Simulation summary

| Compound | System | Theory | Remark | Ga 1s XPS binding energy shift (initial-state approximation) referenced to the mean of all Ga sites in the defect-free film [eV] | Ga 1s binding energy shift without final-state effects, relative to the same atom in the absence of the defect [eV] |
|---|---|---|---|---|---|
| amorphous InGaZnO₄ (a-InGaZnO₄) | Ga atom (neighbours O at 1.83, 1.83, 1.84 and 1.89 Å; nearest metal Zn at 2.94 Å; 2.18 Å from the defect) at an O vacancy (charge +2; the missing O was bonded to 3 In and 1 Ga; nearest metals Ga at 2.2 Å, In at 2.2 Å, In at 2.3 Å, In at 2.6 Å and Ga at 3.4 Å) | r²SCAN | not checked against measurements; a learned potential made the glass; without the cell's charged background, about 0.2 eV higher per unit of positive charge; with the core hole its sign may differ | 0.81 | 0.49 |
| amorphous Ga₂O₃ (a-Ga₂O₃) | Ga atom (bonded to 5 O; 2.94 Å from the defect) at an O vacancy holding one H (charge -1; as H on metal; the missing O was bonded to 3 Ga; nearest metals Ga at 1.5 Å, Ga at 1.7 Å, Ga at 2.2 Å, Ga at 2.9 Å and Ga at 3.4 Å) | r²SCAN | not checked against measurements; a learned potential made the glass; metals trap two of the electrons, and in HSE06 such forms are almost never as stable as charge +1; includes a lasting rearrangement of the glass; without the cell's charged background, about 0.2 eV higher per unit of positive charge; with the core hole its sign may differ | -0.04 | -0.02 |